Crystal; System; Functional; Remark; Result
amorphous SiO2 with 4.1 OH/nm²; "reaction [C4H9O3P]H* + Mo(NtBu)2(NMe2)2 → [C4H9O3P]Mo(NtBu)2(NMe2)* + HNMe2 (Mo(NtBu)2(NMe2)2 = bis(tert-butylimido)bis(dimethylamido)molybdenum) at a full inhibitor layer of butylphosphonic acid (bound by BuPO3H2 + OH* → PC4H10O3* + H2O; 3.4 per nm²), simulation cell cross-section 1.45 nm²"; r2SCAN+rVV10; "not checked against measurements; from a constrained structure, not a true saddle; one patch of a glass that a learned potential made; the slab has a lower form"; TS energy relative to separated reactants -0.99 eV
amorphous HfO2 with 6.7 OH/nm²; "reaction O-H* + Hf(NMe2)4 → O-Hf(NMe2)3* + HNMe2 (Hf(NMe2)4 = tetrakis(dimethylamido)hafnium) at a full inhibitor layer of (diethylamino)trimethylsilane (bound by SiMe3(NEt2) + H* → SiC3H9* + C4H11N; 2.5 per nm²), less one molecule per cell,, simulation cell cross-section 1.19 nm²"; r2SCAN+rVV10; "not checked against measurements; from a constrained structure, not a true saddle; one patch of a glass that a learned potential made; the top may be a constrained point on the way into the layer"; "TS energy relative to separated reactants -0.87 eV; change in transition-state energy due to the inhibitor (inhibited − uninhibited, most favorable site on each) 1.18 eV"
amorphous Al2O3 with 7.2 OH/nm²; reaction SiCl4 → SiCl3* + Cl*, simulation cell cross-section 1.11 nm²; r2SCAN+rVV10; "this method missed its lab check on barriers; a higher saddle may lie on the way; one patch of a glass that a learned potential made; other bonds change too; the slab has a lower form"; TS energy relative to separated reactants -0.72 eV
clean (111) facet of Cu; "reaction Ru(EtCp)2 → C14H17Ru* + H* (by C-H scission; Ru(EtCp)2 = bis(ethylcyclopentadienyl)ruthenium) at a full inhibitor layer of hexanethiol (bound by HexSH → C6H13S* + ½ H2; 6.1 per nm²), less one molecule per cell,, simulation cell cross-section 1.48 nm²"; optB88-vdW//r2SCAN+rVV10; "not checked against measurements; a higher saddle may lie on the way; an unconfirmed saddle; the inhibitors move aside, over an unknown barrier"; "TS energy relative to separated reactants 2.30 eV; energy barrier with respect to the adsorbed state 3.16 eV; change in transition-state energy due to the inhibitor (inhibited − uninhibited, most favorable site on each) 2.13 eV"
bare Ru(0001); "reaction Ru(PhEt)(Et-chd) → Ru(PhEt)* + Et-chd* (Ru(PhEt)(Et-chd) = (1-ethyl-1,4-cyclohexadiene)(ethylbenzene)ruthenium) at a full inhibitor layer of pyridine (bound by pyridine → pyridine*; 2.5 per nm²), less one molecule per cell,, 1.57 nm² cell"; rev-vdW-DF2//r2SCAN+rVV10; "not checked against measurements; the top may be a constrained point on the way into the layer"; "TS energy relative to separated reactants -0.70 eV; change in transition-state energy due to the inhibitor (inhibited − uninhibited, most favorable site on each) 0.96 eV"
amorphous Si3N4 with 4.3 NH2 and 4.3 NH per nm²; "reaction [C5HF6O2]* + MoO2Cl2 → Cl* + [C5HF6O2]MoO2Cl at a full inhibitor layer of hexafluoroacetylacetone (enol) (bound by Hhfac + NH2* → C5HO2F6* + NH3; 1.7 per nm²), 1.16 nm² cell"; HSE06-D3(BJ)//r2SCAN+rVV10; "not checked against measurements; its edge-sharing tetrahedra may be unusually reactive; one patch of a glass that a learned potential made; the slab has a lower form"; "TS energy relative to separated reactants 1.43 eV; energy barrier with respect to the adsorbed state 1.88 eV; reaction energy before product desorption, relative to the separated reactants -0.08 eV; reaction energy between isolated reactants and isolated products 0.50 eV"
clean (110) facet of W; "reaction HfCp(NMe2)3 → C11H22HfN3* + H* (by C-H scission; HfCp(NMe2)3 = (cyclopentadienyl)tris(dimethylamido)hafnium) at a full inhibitor layer of aniline (bound by aniline → C6H6N* + ½ H2; 2.0 per nm²), simulation cell cross-section 1.48 nm²"; r2SCAN+rVV10; not checked against measurements; "TS energy relative to separated reactants -0.49 eV; change in transition-state energy due to the inhibitor (inhibited − uninhibited, most favorable site on each) 2.72 eV; reaction energy before product desorption, relative to the separated reactants -1.23 eV"
model of the native oxide film on cobalt, wurtzite CoO(0001) with bridging OH at a surface density of 5.7 nm⁻²; "reaction C5H7O2* + H2O → Hacac + OH* at a full inhibitor layer of acetylacetone (enol) (bound by Hacac + OH* → C5H7O2* + H2O; 2.8 per nm²), simulation cell cross-section 1.40 nm²"; r2SCAN+rVV10; "this method missed its lab check on layers' densities and losses; a higher saddle may lie on the way; a lower path may exist; the saddle may be that of another motion"; TS energy relative to separated reactants 0.54 eV
bare Mo(110); "reaction Hf(NMe2)4 → C8H23HfN4* + H* (by C-H scission; Hf(NMe2)4 = tetrakis(dimethylamido)hafnium) at a full inhibitor layer of butylphosphonic acid (bound by BuPO3H2 → PC4H10O3* + ½ H2; 5.9 per nm²), less one molecule per cell,, 1.54 nm² cell"; r2SCAN+rVV10; "not checked against measurements; a structure isn't fully relaxed; from a constrained structure, not a true saddle; the inhibitors move aside, over an unknown barrier; the reference layer relaxed to a lower form"; "TS energy relative to separated reactants 6.45 eV; energy barrier with respect to the adsorbed state 7.08 eV; change in transition-state energy due to the inhibitor (inhibited − uninhibited, most favorable site on each) 9.69 eV"
bare TiN(100); "reaction Ru(tmm)(CO)3 → Ru(tmm)(CO)2* + CO* (Ru(tmm)(CO)3 = tricarbonyl(trimethylenemethane)ruthenium) at a full inhibitor layer of butyltrihydroxysilane (bound by Si(nBu)(OH)3 → SiC4H11O3* + ½ H2; 5.6 per nm²), less one molecule per cell,, 1.78 nm² cell"; r2SCAN+rVV10; "not checked against measurements; from a constrained structure, not a true saddle"; "TS energy relative to separated reactants 6.22 eV; energy barrier with respect to the adsorbed state 6.89 eV; change in transition-state energy due to the inhibitor (inhibited − uninhibited, most favorable site on each) 6.99 eV"